At the N12-SX level, a thin (100)-oriented layer of barium copper sulfur fluoride (approx. thickness 8 Å, Br instead of the outermost F) shows an electron affinity of 2.7 eV.
According to r²SCAN, tribarium tungstate (space group R3̄) has a formation energy of -2.9 eV/atom.